Calculations on PaPuGe2O8 [I-4m2] with r2SCAN yield a heat of formation of -2.79 eV per atom.

With r2SCAN, we obtain for TaNb2B4 [Immm] a heat of formation of -0.82 eV per atom.

Calculations on La3IrSb [Pnma] with r²SCAN+rVV10 yield a heat of formation of -1.00 eV per atom.

With r2SCAN, we obtain for La2FeN3 [C2/c] a heat of formation of -1.20 eV per atom.

With r²SCAN+rVV10, we obtain for Cs2GeBr5F [I4mm] a heat of formation of -1.57 eV per atom.

With r2SCAN, we obtain for In2AlN3 [Cmc21] a heat of formation of -0.60 eV per atom.

Calculations on C2H6GaI3Se [P21/c] with r²SCAN+rVV10 yield a heat of formation of -0.30 eV per atom.

With r²SCAN+rVV10, we obtain for C15H14BrN3O2S [P-1] a heat of formation of -0.09 eV per atom.

Calculations on Heusler Ru2TiGa [Fm-3m] with r2SCAN yield a heat of formation of -0.68 eV per atom.

Calculations on Rb2LiCdBr5 [Cmc21] with r²SCAN+rVV10 yield a heat of formation of -1.63 eV per atom.

Calculations on C11H17N5O5 [C2] with r²SCAN+rVV10 yield a heat of formation of -0.31 eV per atom.

Calculations on M'-fergusonite HoTaO4 with r2SCAN yield a heat of formation of -3.59 eV per atom.